First-principles data

Task: estimate the r²SCAN result for monoclinic Ag2Te2Se [#12].
Answer: ΘD (elastic) 126.2 K

Q: What does GGA-PBEsol give for hexagonal TaNiAl [#187]?
A: The ΔHf is -0.30 eV atom⁻¹.

Task: estimate the HSE result for tetragonal Hf2VAu [#123] (remark: doubtful: it includes the strain energy of another functional's geometry).
Answer: ΔHf -0.20 eV atom⁻¹

Task: estimate the r²SCAN result for hexagonal Au2Al [#189].
Answer: calculated energy gap 0.00 eV
Experiment gives Au2Al (phase not stated) a band gap of 0 eV (metallic, no gap).

Task: estimate the r2SCAN+rVV10 result for rhombohedral ordered Hg0.25Mg0.75S0.5Te0.5 [#160].
Answer: harmonic mean of the directional hole effective masses 0.266 m₀

Task: estimate the GGA-PBEsol result for zinc-blende CdSe [F-43m] (remark: without LO-TO splitting).
Answer: ω_max(Γ) 168 cm-1
Measurements on it find a zone-centre TO phonon of 169 cm⁻¹ (zincblende, 300 K).

Task: estimate the r2SCAN+D3(BJ) result for tetragonal AgInS2 (biaxially strained by -3% in the (001) plane).
Answer: calculated minimum direct band gap 0.858 eV
Experiment gives unstrained AgInS2 (chalcopyrite, I-42d) a band gap of 1.9 eV.

Q: What does WC give for triclinic CdB2ZrS3O3 [#1]?
A: The atomic volume is 16.4 Å³ per atom.

Task: estimate the HSEsol result for tetragonal AgCl [#136].
Answer: calculated energy gap 2.49 eV
Measurements on AgCl (Fm-3m) find a band gap of 3.2 eV (298 K).

Q: What does HSE give for WMn2Pt [P4/mmm] (+1.6% uniaxial strain along [110])?
A: The DOS within ~0.2 eV of EF is 0.381 states/eV per atom, the spin polarization around the Fermi energy is 9.32 % and the largest local spin magnetic moment μ_spin is 3.429 μ_B.

Q: What does DD-r2SCANH give for rhombohedral Cs2K2ZnBi2 [#166]?
A: The calculated energy gap is 1.50 eV.

Q: What does GGA-PBEsol give for tetragonal ordered In0.5Ga0.25Al0.25As [#82]?
A: The atomic volume is 25.3 Å³ per atom.